Computed values

When a (110)-oriented In2NiCo surface in P4/mmm, no. 123 (4.3 Å slab) is calculated with DFT-LDA, the electronic DOS in a window of about ±0.2 eV centered on the Fermi energy is 1.220 states/eV per atom, the spin polarization around the Fermi energy is -34.58 % and the maximum atom-resolved spin moment is 0.804 Bohr magnetons. When a (001)-oriented ordered In0.5Ga0.5Bi surface in P42/nmc, no. 137 (14.8 Å slab) is calculated with PW91 (remark: doubtful), the electronic DOS in a window of about ±0.2 eV centered on the Fermi energy is 0.356 states/eV per atom. When MoReS4 in Cm is calculated with DFT-LDA, the electronic DOS in a window of about ±0.2 eV centered on the Fermi energy is 0.418 states/eV per atom. When a (101)-oriented RuNi surface in P4/mmm, no. 123 (8.5 Å slab) is calculated with AM05, the electronic DOS in a window of about ±0.2 eV centered on the Fermi energy is 1.569 states/eV per atom.